Simulation summary

Q: What does SevenNet-l3i5 (machine-learned potential) give for VNi₂Si (space group Fm-3m)?
A: The formation energy is -0.4 eV per atom.

Task: estimate the SevenNet-l3i5 (machine-learned potential) result for AgAu₂Sn (space group R3m).
Answer: mean atomic volume 20 Å³ per atom

Q: What does DFT-PBEsol give for simple cubic Se (P = 4.5 GPa)?
A: The calculated band gap E_g is 0.0 eV.
When Se (P3121) at ambient pressure is measured, the band gap is 1.86 eV.

Q: What does DFT-PBEsol give for CoNiCu (space group Cm)?
A: The mean atomic volume is 11 Å³ per atom.